According to r²SCAN, NdSe (#225) (at the lattice parameters of NdTe) has a net spin moment of 1.89 μB/atom.
According to GGA-PBE, CrFeO<sub>3</sub> (#161) has a net spin moment of 0.00 μB/atom.
According to LDA+U, Fe<sub>2</sub>Se<sub>3</sub>O<sub>9</sub> (#176) (+3% uniaxial strain parallel to [0001]) (remark: not the ground state) has a net spin moment of 0.71 μB/atom.
At the r²SCAN level, Ni<sub>2</sub>Ga<sub>2</sub>N (#123) (at the lattice parameters of Ni<sub>2</sub>Fe<sub>2</sub>N) shows a net spin moment of 0.00 μB/atom.
At the GGA-PBEsol level, ErNbMo<sub>4</sub> (#216) (+2% uniaxial strain parallel to [110]) shows a net spin moment of 0.44 μB/atom.
According to PBE+U, Sr<sub>2</sub>Mn<sub>3</sub>F<sub>10</sub> (#12) has a net spin moment of 0.00 μB/atom.
At the r²SCAN level, CaLuCrO<sub>4</sub> (#63) shows a net spin moment of 0.00 μB/atom.
At the RPBE level, FeNiSi<sub>2</sub>O<sub>6</sub> (#148) shows a net spin moment of 0.60 μB/atom.
At the GGA-PBE level, YMn3Co (R-3m, No. 166) shows a net spin moment of 0.67 μB/atom.
At the PBEsol+U level, rhombohedral BiFeO<sub>3</sub> (under an applied pressure of 15 GPa) shows a net spin moment of 0.00 μB/atom. Experimentally, BiFeO3 (perovskite) has a saturation moment per atom of 0.01 μB (in a saturating field, 5 K, weak ferromagnetism of canted antiferromagnet, epitaxial film, SQUID magnetometry).
At the GGA-PBEsol level, Nb2WCrN4 (Amm2) (-2% biaxial strain in the (001) plane) shows a net spin moment of 0.15 μB/atom.
At the GGA-PBEsol level, Cd2Co3O5 (I-4m2) shows a net spin moment of 0.84 μB/atom.
At the LDA level, MnCoPtNi (Pmmm) (+4.5% biaxial strain in the (001) plane) shows a net spin moment of 1.05 μB/atom.
At the PBE+U level, CuCrMnO<sub>4</sub> (#74) shows a net spin moment of 0.86 μB/atom.
At the r²SCAN level, RbCrTi<sub>3</sub>O<sub>8</sub> (#8) shows a net spin moment of 0.23 μB/atom.
At the GGA-PBE level, MnS (#36) (-2.25% uniaxial strain parallel to [100]) shows a net spin moment of 0.00 μB/atom.